First-principles data

(2 1 0)-oriented NaSrHfNbO6 surface in F-43m, no. 216 / DFT-r2SCAN / E_surf: 1.43 J/m²
TiCuAl in Amm2, (011) surface / DFT-r2SCAN / E_surf: 1.90 J/m²
(2 1 0)-oriented Ca2SiSe4 surface in Pnma, no. 62 / DFT-r2SCAN / E_surf: 0.55 J/m²
Cs2HfSe3 in Cmcm, (112) surface / r2SCAN+rVV10 (remark: perhaps lowered by a distortion) / E_surf: 0.38 J/m²
(1 0 -1)-oriented Mn13Fe2 surface in P-1, no. 2 / DFT-r2SCAN / E_surf: 1.96 J/m²
(1 1 0)-oriented NaPt2Zn4 surface in P42/mnm, no. 136 / DFT-r2SCAN / E_surf: 0.94 J/m²
(2 2 1)-oriented Zr2N surface in P42/mnm, no. 136 / DFT-PBEsol / E_surf: 2.33 J/m²
(1 1 1)-oriented Sr4SnAs4 surface in P-43n, no. 218 / r2SCAN+rVV10 (remark: may be polar) / E_surf: 0.97 J/m²
(3 1 1)-oriented C15 CaPd2 surface / DFT-r2SCAN / E_surf: 1.24 J/m²
Hf5Ga3 in P63/mcm, (10-10) surface / DFT-r2SCAN / E_surf: 2.09 J/m²
(1 3 1)-oriented Sc2Al3 surface in Fdd2, no. 43 / r2SCAN+rVV10 / E_surf: 1.62 J/m²
(10-12)-oriented Ti2TlC MAX phase surface / DFT-r2SCAN / E_surf: 1.92 J/m²
spinel Y2CdSe4 in Fd-3m, (100) surface / r2SCAN+rVV10 / E_surf: 0.69 J/m²
(0 0 1)-oriented NaNdFeWO6 surface in P21, no. 4 / DFT-r2SCAN / E_surf: 0.77 J/m²
(1 1 2)-oriented Sn3SiO5 surface in Cc, no. 9 / DFT-r2SCAN / E_surf: 0.39 J/m²
(1 1 1)-oriented Hg2InBi5 surface in Cm, no. 8 / r2SCAN+rVV10 (remark: perhaps lowered by a distortion) / E_surf: 0.44 J/m²
(2 1 1)-oriented YHf3N surface in Pm-3m, no. 221 / DFT-r2SCAN / E_surf: 1.43 J/m²
(0001)-oriented CoAs2O6 surface in P-31m, no. 162 / r2SCAN+U+rVV10 (remark: may be polar) / E_surf: 2.26 J/m²
(1 0 0)-oriented Bi16O16(CO3)(SO3)7 surface in P1, no. 1 / DFT-r2SCAN / E_surf: 0.52 J/m²
(1 0 0)-oriented Th2Al2C3 surface in Pnnm, no. 58 / DFT-r2SCAN / E_surf: 1.57 J/m²
(11-20)-oriented Ta2V3Mn surface in R-3m, no. 166, non-spin-polarized / DFT-r2SCAN / E_surf: 3.36 J/m²
(0 0 1)-oriented AgHg2GaSe4 surface in I-4, no. 82 / r2SCAN+rVV10 / E_surf: 0.48 J/m²
Pt2GaSi2 in P63/mmc, (20-21) surface / DFT-r2SCAN / E_surf: 1.26 J/m²
ScC in Pnma, (112) surface / DFT-PBEsol / E_surf: 1.76 J/m²
(0 1 0)-oriented Ca3Ga2O6 surface in P21/c, no. 14 / DFT-r2SCAN / E_surf: 0.69 J/m²
(1 1 2)-oriented Rh5Pt2 surface in C2/m, no. 12 / DFT-r2SCAN / E_surf: 2.08 J/m²
(11-20)-oriented Ba2Sr(AsO4)2 surface in R-3m, no. 166 / DFT-r2SCAN / E_surf: 0.67 J/m²
(0 0 1)-oriented TaMoB surface in Cmcm, no. 63 / DFT-r2SCAN / E_surf: 3.65 J/m²
(1 1 2)-oriented VBO4 surface in I-4, no. 82 / r2SCAN+rVV10 / E_surf: 0.44 J/m²
(10-10)-oriented BaSr2In6O12 surface in P-6, no. 174 / DFT-r2SCAN / E_surf: 1.12 J/m²
(2 0 3)-oriented AgIn2I3 surface in Pnma, no. 62 / r2SCAN+rVV10 / E_surf: 0.23 J/m²
(1 0 3)-oriented Ca4Ga2N surface in I41/amd, no. 141 / DFT-r2SCAN / E_surf: 0.81 J/m²